First-principles data

(V_O + H) complex near the SiO2/Si0.75Ge0.25(001) interface with Si0.75Ge0.25 coherently strained to Si, 1.8 Å into the amorphous SiO2 from interface 1
functional: HISS
remark: one site in one model; its depth differs with its charge; not checked against measurements
passivation energy referenced to molecular H2 (negative = exothermic, E_F at mid-gap of Si0.75Ge0.25): 0.46 eV

O vacancy with added H near the amorphous HfO2/amorphous InGaZn4O7 interface, 0.6 Å into the amorphous InGaZn4O7 from interface 1
functional: HISS
remark: one site in one model; the defect moves or rebonds away from this site; a lower state of another sort isn't counted; a lower structure may be missing; the passivant doesn't stay bonded at the defect; a nearby site is lower; includes a wider rearrangement of the stack; its depth differs with its charge; not checked against measurements
ΔE of the passivation reaction with H2 molecules as reference, E_F = midgap of a-InGaZn4O7 (ΔE < 0 exothermic): -2.76 eV